First-principles data

crystal, space group, theory, shear modulus G [GPa], elastic modulus [GPa], Poisson's ratio, D_calc [g/cm³], K [GPa], universal anisotropy
TbCoSi, Pnma, DFT-r2SCAN, 63.8, 156, 0.22, 8.16, 90.3, 1.2